Crystal, Symmetry, Case, Theory, "μh (AMSET, 300 K, second-best axis) [cm2/V·s]", Polar optical phonon (POP) fraction of intrinsic hole scattering at room temperature [%], "1/τ_POP (holes, pure crystal, 300 K) [per ps]", Hole mobility at p = 10¹⁹ cm⁻³ and 300 K (AMSET) [cm2/V·s], AMSET electrical conductivity at room temperature for a hole concentration of 10¹⁹ cm⁻³ [S/cm], Peak thermoelectric power factor (PF) for holes along the most favorable axis calculated with AMSET at room temperature [μW/(cm K²)]
tialite (TiAl2O5), -, "temperature: 300, carriers: holes, doping: 19", r2SCAN, 50, 97, 26.7, 35, 55, 9.9
ScAgSe2, "P-3m1, trigonal", "temperature: 300, carriers: holes, doping: 19", r2SCAN, 83, 96, 65.1, 54, 87, 22.7
AlIrOsSi3, "Aea2, orthorhombic", "temperature: 300, carriers: holes, doping: 19", r2SCAN, 500, 98, 12.7, 326, 522, 81.3